HSE06+SOC run on Mg3HgS4 (Pmn2_1, no. 31), hole-type charge carriers finished: absolute Seebeck coefficient S(T = 300 K) at doping level N = 1e+18 cm⁻³ = 605 μV K⁻¹, absolute Seebeck coefficient S(T = 300 K) at doping level N = 1e+19 cm⁻³ = 409 μV K⁻¹, absolute Seebeck coefficient S(T = 300 K) at doping level N = 1e+20 cm⁻³ = 229 μV K⁻¹, absolute Seebeck coefficient S(T = 300 K) at doping level N = 1e+21 cm⁻³ = 101 μV K⁻¹
r2SCAN+SOC run on RbAuBr3 (C2/m, no. 12), hole-type charge carriers (remark: The undoped crystal's own electrons and holes change the coefficient by 10 μV/K or more up to 10¹⁹ per cm³ at 600 K and up to 10²⁰ at 900 K, and the second set's often at heavier doping and lower temperature too. Those values, of which some even have their sign reversed, hang on the gap, and on giving electrons and holes the same relaxation time. r2SCAN usually makes a gap too narrow. HSE06 gives these bands a gap of 0.76 eV) finished: absolute Seebeck coefficient S(T = 300 K) at doping level N = 1e+18 cm⁻³ = 483 μV K⁻¹, absolute Seebeck coefficient S(T = 300 K) at doping level N = 1e+19 cm⁻³ = 293 μV K⁻¹, absolute Seebeck coefficient S(T = 300 K) at doping level N = 1e+20 cm⁻³ = 138 μV K⁻¹, absolute Seebeck coefficient S(T = 300 K) at doping level N = 1e+21 cm⁻³ = 35 μV K⁻¹
HSE06+SOC run on SnGe3S4 (Pm, no. 6), hole-type charge carriers finished: absolute Seebeck coefficient S(T = 300 K) at doping level N = 1e+18 cm⁻³ = 561 μV K⁻¹, absolute Seebeck coefficient S(T = 300 K) at doping level N = 1e+19 cm⁻³ = 365 μV K⁻¹, absolute Seebeck coefficient S(T = 300 K) at doping level N = 1e+20 cm⁻³ = 184 μV K⁻¹, absolute Seebeck coefficient S(T = 300 K) at doping level N = 1e+21 cm⁻³ = 62 μV K⁻¹
r2SCAN+SOC run on SrCaSb (I4/mmm), electrons (remark: The undoped crystal's own electrons and holes change the coefficient by 10 μV/K or more up to 10¹⁸ per cm³ at 300 K, up to 10¹⁹ at 600 K and up to 10²⁰ at 900 K, and the second set's often at heavier doping and lower temperature too. Those values hang on the gap, and on giving electrons and holes the same relaxation time. r2SCAN usually makes a gap too narrow. HSE06 gives these bands a gap of 0.59 eV) finished: absolute Seebeck coefficient S(T = 300 K) at doping level N = 1e+18 cm⁻³ = -547 μV K⁻¹, absolute Seebeck coefficient S(T = 300 K) at doping level N = 1e+19 cm⁻³ = -374 μV K⁻¹, absolute Seebeck coefficient S(T = 300 K) at doping level N = 1e+20 cm⁻³ = -188 μV K⁻¹, absolute Seebeck coefficient S(T = 300 K) at doping level N = 1e+21 cm⁻³ = -50 μV K⁻¹
r2SCAN+SOC run on CsSb(PO4)2 (P-3, no. 147), free carriers (electrons) finished: absolute Seebeck coefficient S(T = 300 K) at doping level N = 1e+18 cm⁻³ = -507 μV K⁻¹, absolute Seebeck coefficient S(T = 300 K) at doping level N = 1e+19 cm⁻³ = -312 μV K⁻¹, absolute Seebeck coefficient S(T = 300 K) at doping level N = 1e+20 cm⁻³ = -138 μV K⁻¹, absolute Seebeck coefficient S(T = 300 K) at doping level N = 1e+21 cm⁻³ = -27 μV K⁻¹
HSE06+SOC run on lanarkite (Pb2O(SO4)), free carriers (electrons) finished: absolute Seebeck coefficient S(T = 300 K) at doping level N = 1e+18 cm⁻³ = -456 μV K⁻¹, absolute Seebeck coefficient S(T = 300 K) at doping level N = 1e+19 cm⁻³ = -262 μV K⁻¹, absolute Seebeck coefficient S(T = 300 K) at doping level N = 1e+20 cm⁻³ = -101 μV K⁻¹, absolute Seebeck coefficient S(T = 300 K) at doping level N = 1e+21 cm⁻³ = -23 μV K⁻¹
HSE06+SOC run on alumotantite (AlTaO4), hole-type charge carriers finished: absolute Seebeck coefficient S(T = 300 K) at doping level N = 1e+18 cm⁻³ = 664 μV K⁻¹, absolute Seebeck coefficient S(T = 300 K) at doping level N = 1e+19 cm⁻³ = 466 μV K⁻¹, absolute Seebeck coefficient S(T = 300 K) at doping level N = 1e+20 cm⁻³ = 271 μV K⁻¹, absolute Seebeck coefficient S(T = 300 K) at doping level N = 1e+21 cm⁻³ = 105 μV K⁻¹
HSE06+SOC run on ScSbS3 (P2_1/m, no. 11), hole-type charge carriers finished: absolute Seebeck coefficient S(T = 300 K) at doping level N = 1e+18 cm⁻³ = 440 μV K⁻¹, absolute Seebeck coefficient S(T = 300 K) at doping level N = 1e+19 cm⁻³ = 246 μV K⁻¹, absolute Seebeck coefficient S(T = 300 K) at doping level N = 1e+20 cm⁻³ = 85 μV K⁻¹, absolute Seebeck coefficient S(T = 300 K) at doping level N = 1e+21 cm⁻³ = 19 μV K⁻¹